At the DFT-PBE level, cubic ordered Al0.25Ga0.75P (space group P-43m) (remark: doubtful: it includes the strain energy of another functional's geometry) shows a ΔE_mix vs. F-43m GaP and F-43m AlP of 2.040 meV per atom.

According to DFT (LDA), tetragonal ordered Al0.5Ga0.5P (space group P-4m2) (remark: doubtful: it includes the strain energy of another functional's geometry) has a ΔE_mix vs. F-43m GaP and F-43m AlP of 4.350 meV per atom.